DFT results

r²SCAN+rVV10 run on amorphous Al2O3 with a surface F coverage of 7.2 nm⁻², etch step *AlF + HF(g) → *AlF-F + H (on 1 O) (HF splitting its H-F bond), at a site with one Al that starts bonded to F at 1.78, O at 1.80, O at 1.88, O at 1.88 and O at 1.88 Å, 1.11 nm² cell (remark: one patch of a glass that a learned potential made; one site of one small amorphous model; the surface is metastable, as it has a lower form; charges from the smooth valence density) finished: Bader charge of the reacting O atom at the transition state = -1.59 e, Bader charge of the reacting Al atom at the transition state = 2.53 e, Bader charge of the reacting F atom at the transition state = -0.79 e, Bader charge of the reacting H atom at the transition state = 0.71 e
r²SCAN+rVV10 run on amorphous SiO2 with 4.1 OH per nm², reaction O-H* + Ru(EtCp)2 → O-Ru(EtCp)* + EtCpH (Ru(EtCp)2 = bis(ethylcyclopentadienyl)ruthenium) at a full inhibitor layer of bis(dimethylamino)dimethylsilane (bound by SiMe2(NMe2)2 + H* → SiC4H12N* + C2H7N; 2.1 per nm²), 1.45 nm² cell (remark: one patch of a glass that a learned potential made; the slab has a lower form) finished: Bader charge of the reacting O atom at the transition state = -1.47 e, Bader charge of the reacting H atom at the transition state = 0.42 e, Bader charge of the reacting Ru atom at the transition state = 0.77 e, Bader charge of the reacting C atom at the transition state = -0.20 e
r²SCAN+rVV10 run on amorphous HfO2 with 6.7 OH per nm², reaction O-H* + HfCp2Me2 → O-Hf(C5H5)2Me* + CH4 (HfCp2Me2 = bis(cyclopentadienyl)dimethylhafnium) at a full inhibitor layer of butanethiol (bound by BuSH + OH* → C4H9S* + H2O; 3.3 per nm²), 1.19 nm² cell (remark: a spectator ligand has slipped on or left its metal; a surface atom is drawn up, over an unknown barrier; an unconfirmed saddle; one patch of a glass that a learned potential made) finished: Bader charge of the reacting O atom at the transition state = -1.26 e, Bader charge of the reacting H atom at the transition state = 0.49 e, Bader charge of the reacting Hf atom at the transition state = 2.26 e, Bader charge of the reacting C atom at the transition state = -0.46 e